Calculations on a (1 1 $\bar{3}$) slab of monoclinic Hf$_2$ZrO$_6$ (#14) (against: InP) with band alignment (HSE06, as a correction to r2SCAN) yield a ΔE$_c$ relative to InP (HSE06) of 1.77 eV, an E$_v$(InP) − E$_v$ at the HSE06 level of 2.32 eV and a HSE06 limiting barrier height from InP at the most stable surface of 1.77 eV.
Calculations on the (10-1) surface of Tm2Hf2O7 (P1) with band alignment (HSE06, as a correction to r2SCAN) (remark: from the mean of two faces 1.9 eV apart; a learned potential puts a cut that couldn't be used 0.32 J/m² lower; 4f levels left out) yield a ΔE$_c$ relative to InP (HSE06) of 3.52 eV, an E$_v$(InP) − E$_v$ at the HSE06 level of 0.69 eV and a HSE06 limiting barrier height from InP at the most stable surface of 0.69 eV.
Calculations on a (0 1 0) slab of monoclinic ThHfO$_4$ (#15) (against: InP) with band alignment (HSE06, as a correction to r2SCAN) (remark: about 0.9 eV more on a face of like energy) yield a ΔE$_c$ relative to InP (HSE06) of 2.32 eV.